[optB88-vdW//rev-vdW-DF2] reaction Mo((CH3)3CN)2(N(CH3)2)2* + O* → Mo((CH3)3CN)2(CH3NCH2)(N(CH3)2)* + OH* on Mo(321) precovered with 7.8 O per nm², 1.67 nm² cell (remark: the same calculation in rev-vdW-DF2 missed its lab check on clean surfaces' barriers; the layer rearranges into a higher form than its reference, and a lower one may exist; the clean surface's cell may differ in width; the clean surface's value is doubtful): change in apparent activation energy relative to the clean surface, both measured from the gas phase = 2.87 eV
[transition-state theory on PBEsol] single adatom of Co on Ru(0001) with one quarter of its top-layer sites taken by Cr (remark: not checked against measurements; the added element's arrangement is assumed): hopping rate per path in the easiest direction at 25 °C = 440000 s⁻¹, hopping rate per path in the easiest direction at 100 °C = 1e+07 s⁻¹, hopping rate per path in the easiest direction at 250 °C = 3.7e+08 s⁻¹, hopping rate per path in the easiest direction at 400 °C = 2.7e+09 s⁻¹
[r²SCAN molecular dynamics] rearranged form of fluorinated wurtzite ZnO(10-10), with F, recoil ejection of O from the surface, kick along the outward normal to the O atom, which has 3 O-Zn bonds to the surface and lies 1.73 Å below the highest atom, 1.34 nm² cell at 0 K (remark: not checked against measurements): threshold energy for recoil ejection = 7.09 eV, threshold recoil energy divided by the unrelaxed removal energy = 1.06
[r²SCAN] amorphous InGaZnO_x (In/Ga/Zn molar ratio 4/1/1), O atom (bonded to 3 In; 2.45 Å from the defect) at an O vacancy holding one H (charge -1; as H on metal; the missing O was bonded to 3 In; nearest metals In at 1.4 Å, In at 2.2 Å, In at 2.6 Å, In at 3.6 Å and Ga at 3.8 Å) (remark: not checked against measurements; a learned potential made the glass; metals trap two of the electrons, and in HSE06 such forms are almost never as stable as charge +1; includes a lasting rearrangement of the glass; without the cell's charged background, about 0.2 eV higher per unit of positive charge; with the core hole its sign may differ): O 1s binding energy shift without final-state effects, relative to the O average in the defect-free film = -0.88 eV, initial-state ΔBE(O 1s) vs. the same atom without the defect = -0.31 eV
[r²SCAN] additional Cl atom in a-Ti35Al15N50, in one cell, at the highest saddle of the easiest endless path, with nearby atoms Al 2.14, Ti 2.32, Ti 2.36, Ti 2.63 Å away, without zero-point energy (remark: not checked against measurements; the glass itself settled at a saddle, which makes this unsure; a cell of the glass isn't fully settled; the settled glass's own saddles weren't calculated, which makes the barrier unsure; one hop may have a higher saddle; an unconverged hop may be higher; for H in metallic glasses such barriers are mostly above the measured ones; a learned potential made the glass): permeability activation energy EΦ per atom referenced to Cl2(g) = 1.89 eV
[r²SCAN-D4//ωB97X-D3(BJ)] vapor-phase conversion of MoO2Br2 and GeH3 into MoO2Br and GeH3Br by an abstraction mechanism (remark: the same calculation in ωB97M-V missed its lab check on transition metals' reaction enthalpies): ΔrH(298 K) = 23.6 kJ/mol
[r²SCAN] amorphous In-Ga-Zn oxide (In:Ga:Zn = 2:1:1), Zn atom (bonded to 6 O; 3.61 Å from the defect) at an O vacancy (charge 0; the missing O was bonded to 1 In and 2 Ga; nearest metals Ga at 1.1 Å, Ga at 1.7 Å, In at 2.6 Å, In at 3.0 Å and Zn at 3.3 Å) (remark: such values missed their lab check; a learned potential made the glass): C_Q (e²qQ/h) of ⁶⁷Zn = 11.1 MHz, EFG tensor asymmetry = 0.74
[HSE06 (relaxed in HSE06) + transition-state theory with r²SCAN prefactors] H at an interstitial site in amorphous Sn-Zn oxide (Sn:Zn = 1:2 at. ratio), 154-atom sample no. 4 (remark: a learned potential made the glass; the activation energy is too high, to judge by measurements on In-Ga-Zn oxides): activation energy for defect diffusion (charge +1, 100–400 °C) = 1.01 eV, log10 of the diffusion pre-exponential factor D0 in cm²/s, charge state +1, 100 to 400 °C = -2.2
[r²SCAN] CW in #187, interstitial boron atom (B_{i}), under 1 bar each of B2H6 and H2, if no compound forms (remark: not checked against measurements): common logarithm of the equilibrium B-to-host atom ratio in solid solution at 100 °C = -5.8
[r²SCAN on HSE06 geometries] zincblende InP, selenium–vacancy complex (SeP–VIn), charge -1, spin 1/2, about Cs symmetry, nucleus: P with 4 In at 2.56 to 2.58 Å, 4.06 Å from the atom with the most spin, mean of 2 alike (remark: the isotropic part lacks core polarization): ³¹P Fermi contact hyperfine constant = 38.9 MHz, axial hyperfine parameter b of phosphorus-31 (with A∥ = a + 2b) = 16.7 MHz
[RPBE//rev-vdW-DF2] surface reaction CH3OH* → CH3O* + H* on aluminum-terminated D023-ZrAl3(110): forward barrier Ea,fwd, referenced to the adsorbed reactant = 0.48 eV, TS energy vs. gas-phase reactant = 0.14 eV
[harmonic transition-state theory on rev-vdW-DF2] the reaction Al(CH3CH(CH2)CH3)F2* → Al(CH3CH(CH2)CH3)F* + F* on Al/Ru-terminated RuAl(110) (remark: this method missed its lab check on barriers): log10 k_fwd (s⁻¹) at 200 °C = 7.1, log10 k_fwd (s⁻¹) at 300 °C = 8.2, log10 k_fwd (s⁻¹) at 400 °C = 8.9, log10 of the reaction probability per incident gas molecule at 300 °C = 0.0
[transition-state theory with Eckart tunneling on r²SCAN-D4//ωB97X-D3(BJ)] oxo-transfer reaction RuH2(PF3)3 + N2O → RuH2(O)(PF3)3 + N2 in the gas phase (remark: the same calculation in ωB97M-V missed its lab check on rates; needs a change of spin, so may be far slower; a far lower saddle may exist): log10 of the singlet-channel high-pressure limiting rate coefficient in cm³ molecule⁻¹ s⁻¹ at 100 °C = -28.6, log10 of the singlet-channel high-pressure limiting rate coefficient in cm³ molecule⁻¹ s⁻¹ at 200 °C = -25.3, log10 of the singlet-channel high-pressure limiting rate coefficient in cm³ molecule⁻¹ s⁻¹ at 300 °C = -23.1, log10 of the singlet-channel high-pressure limiting rate coefficient in cm³ molecule⁻¹ s⁻¹ at 400 °C = -21.6
[HSE06 ΔSCF on r²SCAN+rVV10 geometries] amorphous HfO2 surface at a coverage of 6.7 F atoms per nm², surface O atom (bonded to 2 Hf, and to Si of the adsorbate; 2.8 Å below the adsorbate-free surface's top heavy atom) beside intact adsorbed SiF4, coverage 0.84 per nm² (remark: its lab check passed, but had no case like this; one small patch, and a learned potential made the glass; the surface is metastable, as it has a lower form; a bond of the surface opens): EB(O 1s) (adsorbate-free surface E_vac = 0, calibrated to one experimental line) = 536.60 eV, O 1s BE shift from the substrate signal = 0.97 eV
[HSE06 ΔSCF on r²SCAN+rVV10 geometries] hydroxyl-covered (0001) face of alpha-Al2O3 bearing 15.3 bridged OH groups per square nanometre, surface O atom (bonded to H and 2 Al, and to W of the adsorbate; donating 2 H bonds to O; level with the adsorbate-free surface's top heavy atom) beside the adsorbed product of the step O-H* + O-WF5* → (O)2WF4* + HF (earlier: WF6 binds at O-H and loses F as HF), coverage 0.73 per nm² (remark: its lab check passed, but had no case like this; the product may have lower forms): EB(O 1s) (adsorbate-free surface E_vac = 0, calibrated to one experimental line) = 536.11 eV, O 1s BE shift from the substrate signal = 1.96 eV
[transition-state theory with Eckart tunneling on PW6B95-D3(BJ)//ωB97X-D3(BJ)] Sc(N(CH3)2)3(g) + H(g) → Sc(CH3NCH2)(N(CH3)2)2(g) + H2(g) (remark: not checked against measurements; in ωB97M-V at 300 °C it's limited by collisions, so only an upper bound; overstated, as the saddle lies below the reactants): log₁₀[k∞(100 °C)/(cm³ molec⁻¹ s⁻¹)] = -8.7, log₁₀[k∞(200 °C)/(cm³ molec⁻¹ s⁻¹)] = -8.6, log₁₀[k∞(300 °C)/(cm³ molec⁻¹ s⁻¹)] = -8.6, log₁₀[k∞(400 °C)/(cm³ molec⁻¹ s⁻¹)] = -8.6
[DD-PBE0 on HSE06 geometries] cubic GaP, oxygen–vacancy complex (OP–VGa), charge 0, spin 1, about C3v symmetry: net spin magnetization summed over all Ga sites = 0.19 electrons, net spin magnetization summed over all O sites = 0.00 electrons, net spin magnetization summed over all P sites = 1.80 electrons
[LC-ωPBE-D3(BJ)/SMD//B3LYP-D4] aqueous-phase oxidation of Si(GeH3)(OH)2-GeH3 (a model cluster for SiGe) with H2O2 at the Si-Ge bond, 6 further explicit waters, etchant at 1 mol/L, multistep oxidation (remark: this method missed its lab check; ωB97M-V's barriers for Ge and SiGe are far above those from measured etch rates): Gibbs free energy barrier at 25 °C (largest rise from the reactants or any preceding minimum) = 101.4 kJ/mol, log10 of the pseudo-first-order Eyring rate constant per bond in s⁻¹ at 25 °C and 1 mol/L etchant = -5.0
[HSE06] quartz (O2Si) in #154, interstitial boron atom (B_{i}), net spin 0 μB at charge +3 and 1 μB at charge +2 (remark: one charge is never the lowest (negative U); an unsure charge correction): mass-weighted structural difference ΔQ = (Σ mi ΔR_i²)^½ between charge states +3 and +2 = 5.11 amu^½ Å, ΔR_max between charge states +3 and +2 = 0.82 Å
[rev-vdW-DF2] Fe adatom on bare GaAs(110), unreacted with the surface (remark: the same calculation in r2SCAN+rVV10 missed its lab check): adatom binding energy Eb, free-atom reference (positive = bound) = 2.90 eV
[HSE06] extra Si atom at an interstitial site near the SiO2/Si3N4 interface, 6.6 Å into the amorphous Si3N4 from interface 2, bonded to 4 N at charge +4, bonded to 1 H + 2 N + 1 Si at charge -2 (remark: one site in one model; includes a wider rearrangement of the stack; its rebonding leaves an atom further out short of a bond; the defect moves or rebonds away from this site; not converged with the cell's size; its depth differs with its charge; this method missed its lab check): defect effective U parameter centered on charge state 0 = 1.86 eV
[HSE06 on r²SCAN geometries] Ga-Zn-O in the amorphous phase (Ga:Zn at. ratio 1:2), Ga atom (bonded to 4 O; 3.73 Å from the defect) at interstitial H (charge +1; as a hydroxyl; nearest metals Ga at 2.5 Å, Zn at 2.6 Å, Zn at 2.7 Å, Ga at 2.8 Å and Zn at 3.0 Å) (remark: such values missed their lab check; a learned potential made the glass; includes a lasting rearrangement of the glass): ⁷¹Ga quadrupole coupling constant (C_Q) = -10.0 MHz
[PBEsol] rhombohedral LaAlO3 in R-3c, Br migration by the interstitial mechanism, path: the lowest for long-range travel, charge -1 (remark: an unconfirmed saddle; not checked against measurements): E_mig = 1.21 eV
[HSE06] Pd adatom on a freestanding 1T-phase SnSe2 monolayer (remark: the adatom has sunk in, nearly as a split interstitial; a hybrid suits the metal reservoir poorly; not checked against measurements): neutral defect formation energy referenced to fcc Pd = 0.00 eV
[HSE06 on r²SCAN geometries] amorphous InGaZnO_x (In/Ga/Zn molar ratio 3/2/1), O atom (bonded to 2 In and 2 Ga at 1.94 to 2.29 Å), defect-free, quenched sample 7 (remark: such values missed their lab check; a learned potential made the glass): ¹⁷O quadrupole coupling constant (C_Q) = -3.03 MHz
[r²SCAN] amorphous In-Ga-Zn oxide (In:Ga:Zn = 2:1:3), In atom (bonded to 5 O; 3.08 Å from the defect) (the higher in shift of 2 such) at an O vacancy with one H 3.6 Å away (charge -1; as H on metal; the missing O was bonded to 1 In, 2 Ga and 1 Zn; the metals nearest to the vacant site are Ga at 1.3 Å, In at 1.7 Å, Zn at 2.7 Å, Ga at 3.1 Å and Zn at 3.3 Å) (remark: not checked against measurements; a learned potential made the glass; metals trap two of the electrons, and in HSE06 such forms are almost never as stable as charge +1; without the cell's charged background, about 0.2 eV higher per unit of positive charge; with the core hole its sign may differ): In 1s binding energy shift without final-state effects, relative to the In average in the defect-free film = 0.03 eV, initial-state ΔBE(In 1s) vs. the same atom without the defect = 0.10 eV
[RPBE on r²SCAN geometries] NW2 in #141, zirconium atom occupying a tungsten lattice site (ZrW) (remark: not checked against measurements; the host's order may not be its lowest): solution energy of Zr relative to bulk Zr and bulk W = -2.20 eV
[PBE0-D3(BJ)//ωB97X-D3(BJ)] product complex of the gas-phase silylation Rh(EtCp)(cod) + SiH4 → Rh(SiH3)(cod) + EtCpH, singlet; EtCpH: 1-ethylcyclopentadiene, cod: 1,5-cyclooctadiene (remark: not checked against measurements): ΔH(298 K) relative to separated reactants = 23.9 kJ/mol
[harmonic transition-state theory on optB88-vdW//rev-vdW-DF2] reaction AlH(Cp)* → Al(Cp)* + H* on Al/Ir-terminated IrAl(110) (remark: the same calculation in rev-vdW-DF2 missed its lab check on barriers; an adsorbate's ring lies on the surface, and has nearly left its metal; DFT didn't follow the whole path): log10 k_fwd (s⁻¹) at 200 °C = 6.3, log10 k_fwd (s⁻¹) at 300 °C = 7.5, log10 k_fwd (s⁻¹) at 400 °C = 8.3
[HISS + one-dimensional multiphonon theory with HSE06 coupling] rutile GeO2, palladium atom occupying a germanium lattice site (PdGe), net spin 0 μB at charge 0 and 1 μB at charge -1 (remark: from an extrapolated curve; such values missed their lab check badly, and real capture can be far faster): σn(T = 300 K) for direct multiphonon capture of an electron at a defect of charge 0 = 7.9e-16 cm²
[r²SCAN] amorphous Ga-Zn oxide (Ga:Zn = 1:1), O atom (bonded to 1 Ga and 3 Zn; 2.54 Å from the defect) at interstitial H (charge -1; as H on metal; nearest metals Zn at 1.6 Å, Ga at 1.8 Å, Zn at 2.4 Å, Ga at 3.0 Å and Zn at 3.1 Å) (remark: such values missed their lab check; a learned potential made the glass; usually not the lowest form at this charge): ¹⁷O quadrupole coupling constant (C_Q) = -2.21 MHz, EFG tensor asymmetry = 0.79
[r²SCAN on r²SCAN+rVV10 geometries] bare Si0.5Ge0.5(100) slab with surface dimers buckled in a p(2 × 2) pattern, surface Ge atom (bonded to Si and 3 Ge, and to W of the adsorbate; 1.7 Å below the adsorbate-free surface's top heavy atom) beside reacted WF6 (split into F5W (on Ge and Si) and F (on Si)), coverage 0.82 per nm² (remark: one random arrangement of the alloy; other products may be lower): atoms-in-molecules (AIM) charge on Ge in the ground state = -0.28 e